Within HSEsol, the (100) surface plane of CdZn₂Te₃ (space group Cmc2₁) (19.7 Å film) is found to have a calculated band gap of 2.2 eV.
Within HSE12s, a neutral Mg vacancy (next to 2 Al, 6 Ga and 4 Mg) in Mg₆Ga₅Al (space group Immm) (36-atom cell) is found to have a density of states within about 0.4 eV of the Fermi energy of 0.322 states/eV per atom.
The (112̄0) surface plane of MoPd₃ (space group R3̄m) (8.2 Å film) was studied in vdW-DF-cx, where its work function equals 4.5 eV.
Within hybrid DFT (HSE06), the (100) surface plane of PbTe₂ (space group I4/mcm) (10.3 Å film) (remark: doubtful) is found to have a calculated band gap of 0.2 eV.
Within DFT (PBEsol), Fe on the Ni site (site 2 of 3) in Co₃Pd₂Ni₃ (space group P3m1) (16.7% Fe) is found to have a density of states within about 0.4 eV of the Fermi energy of 1.182 states/eV per atom, a spin polarization P close to the Fermi level of -65.33 %, a net μ_spin per cell of 17.51 Bohr magnetons and a max. atomic spin moment ms of 2.609 Bohr magnetons.
Mo₂S₂SeTe (space group Pm) was studied in MACE-MPA-0+D3(BJ) (machine-learned potential) (remark: without LO-TO splitting), where its highest phonon wavenumber at q = 0 (without LO–TO splitting) equals 405 cm⁻¹.
Within BEEF-vdW, neutral interstitial Pb in Pb₃Sn₂S₄Se (space group Imm2) (30-atom cell, from the pure elements) is found to have a formation energy of 1.9 eV.
Neutral antisite Sn on the Au sublattice (4-fold site) in Ba₂Au₃Zn₄Sn (space group C222) (30-atom cell) was studied in DFT (r2SCAN), where its density of states within about 0.4 eV of the Fermi energy equals 0.445 states/eV per atom.
Within DFT-LDA, NbMo₂S₂Se₄ (space group Cm) (remark: doubtful: it includes the strain energy of another functional's geometry) is found to have a ΔEf of -0.9 eV per atom.
Within DFT (r2SCAN), vanadium on the Ge site in Cu₂ZnGeTe₄ (space group I4̄2m) (1 in 5) is found to have an energy of substitution of -0.4 eV.
Within DFT (r2SCAN), S substituting for F in Fr2NaRhF6 (space group Fm-3m) (1 in 18) (remark: doubtful) is found to have a net μ_spin per cell of 0.333 Bohr magnetons and a max. atomic spin moment ms of 0.169 Bohr magnetons.
The (110) surface plane of Pd₂AuCu₃ (space group P4/mmm) (4.3 Å film) was studied in DFT (r2SCAN), where its work function equals 5.1 eV.